DFT results

At the the study of adsorption in HSE06 (starting from r²SCAN's structures) level, rhombohedral Hg₂V₆Ta₃B₁₆(0001) surface (R3̄m) shows a HSE06 ΔE_ads(O) of 2.54 eV.
At the the study of adsorption in HSE06 (starting from r²SCAN's structures) level, orthorhombic ZnSiSe(010) surface (Pmn2₁) shows a HSE06 ΔE_ads(O) of 2.55 eV, a HSE06 ΔE_ads(S) of 0.85 eV and a HSE06 adsorption energy of O relative to that of S of 1.70 eV.
According to the study of adsorption in HSE06 (starting from r²SCAN's structures), the (0001) surface of AgAl4 (R-3m) has a HSE06 ΔE_ads(O) of -1.95 eV.
At the the study of adsorption in HSE06 (starting from r²SCAN's structures) level, the (010) surface of Sc2NiAs (Cmcm) shows a HSE06 ΔE_ads(O) of 0.42 eV.
According to the study of adsorption in HSE06 (starting from r²SCAN's structures), the (010) surface of AgZn2InS4 (Pc) has a HSE06 ΔE_ads(O) of 2.44 eV, a HSE06 ΔE_ads(S) of 1.02 eV and a HSE06 adsorption energy of O relative to that of S of 1.42 eV.
According to the study of adsorption in HSE06 (starting from r²SCAN+rVV10's structures), orthorhombic Cd₂HgTe₃(110) surface (Cmc2₁) has a HSE06 ΔE_ads(O) of 2.35 eV, a HSE06 ΔE_ads(S) of 0.92 eV and a HSE06 adsorption energy of O relative to that of S of 1.43 eV.
At the the study of adsorption in HSE06 (starting from r²SCAN's structures) level, the (0001) surface of MgHf6N3S6 (P-31m) shows a HSE06 ΔE_ads(O) of 1.64 eV.
According to the study of adsorption in HSE06 (starting from r²SCAN's structures), tetragonal ordered Mg₀.₂₅Cd₀.₇₅Te(102) surface (I4̄2m) has a HSE06 ΔE_ads(O) of 1.57 eV, a HSE06 ΔE_ads(S) of 0.55 eV and a HSE06 adsorption energy of O relative to that of S of 1.01 eV.
According to the study of adsorption in HSE06 (starting from r²SCAN's structures), the (001) surface of BaCdSe2 (Pnma) has a HSE06 ΔE_ads(O) of 2.00 eV, a HSE06 ΔE_ads(S) of 0.73 eV and a HSE06 adsorption energy of O relative to that of S of 1.27 eV.
According to the study of adsorption in HSE06 (starting from r²SCAN's structures), rhombohedral Cd₈V₁₆C₁₁(0001) surface (R3̄m) has a HSE06 ΔE_ads(O) of 1.90 eV.
At the the study of adsorption in HSE06 (starting from r²SCAN+rVV10's structures) level, tetragonal SnCdAg₂S₄(100) surface (I4̄) shows a HSE06 ΔE_ads(O) of 2.03 eV, a HSE06 ΔE_ads(S) of 0.19 eV and a HSE06 adsorption energy of O relative to that of S of 1.84 eV.
At the the study of adsorption in HSE06 (starting from r²SCAN+rVV10's structures) level, the (111) surface of Ba2AuBi (Fm-3m) (slab: large) shows a HSE06 ΔE_ads(O) of 0.56 eV, a HSE06 ΔE_ads(S) of -1.66 eV and a HSE06 adsorption energy of O relative to that of S of 2.22 eV.
According to the study of adsorption in HSE06 (starting from r²SCAN's structures), rhombohedral CuTa₁₆Ge₄C₈Se₈(0001) surface (R3m) (remark: on one of two sides that nearly tie) has a HSE06 ΔE_ads(O) of 2.92 eV.
At the the study of adsorption in HSE06 (starting from r²SCAN's structures) level, rhombohedral Pt₆HfY(0001) surface (R3̄m) shows a HSE06 ΔE_ads(O) of 0.74 eV.
At the the study of adsorption in HSE06 (starting from r²SCAN's structures) level, monoclinic Zn₂Mo₆Ta₆Mg₄C₉(001) surface (C2/m) shows a HSE06 ΔE_ads(O) of -0.84 eV.
According to the study of adsorption in HSE06 (starting from r²SCAN's structures), orthorhombic Au₃Y(201) surface (Pmmn) has a HSE06 ΔE_ads(O) of 0.64 eV.